DFT results

formula, case, theory, remark, result
"bare α-quartz SiO2(0001), closed by siloxane bridges", "reaction AlMe3 → AlMe2* + Me* (dissociative adsorption), 1.44 nm² cell", r²SCAN+rVV10, another bond may react more easily; may be largely strain; charges from the smooth valence density, "total Bader charge of the atoms that came from the gas, with the products adsorbed 0.25 e"
monoclinic (P21/c) ZrO2 with Zn on 3.12% of the cation sites and W on 3.12% of the cation sites, "stress-free, one quasi-random Zr30ZnWO64 cell", r²SCAN+rVV10, not checked against measurements, ΔE relative to the polar Pca2_1 phase -31.3 meV per formula unit
SiCl* on Si/Ti-terminated Ti5Si3(0001), supercell area of 1.44 nm², r²SCAN+rVV10//rev-vdW-DF2, "not checked against measurements; at best metastable in rev-vdW-DF2; lies above a mixture of thinner and denser layers in rev-vdW-DF2; run without spin, with rev-vdW-DF2's change with spin added; the program warned about an electronic state", "Ē_f per adsorbate (θ = 6.3 nm⁻², zero of energy: SiH4(g), HCl(g), H2(g)) -1.40 eV"
Hf-site W near the a-HfO2/a-SiO2 interface, "7-coordinated site (all O) in amorphous HfO2, 0.3 Å away from interface 2", HSE06, one site in one model, "total spin magnetic moment (q = -3) 1 μ_B; shortest bond distance from the W atom, to a neighbouring O, charge state -3 2.035 Å; atomic charge of W in the intrinsic atomic orbital basis, charge state -3 1.06 e; Hirshfeld spin population of the most spin-polarized atom, W, charge state -3 0.80 μ_B"